Simulation summary

When orthorhombic Sn3GeO8 (031) (Immm) is calculated with r2SCAN (remark: may be polar), the E_surf is 1.51 J m⁻².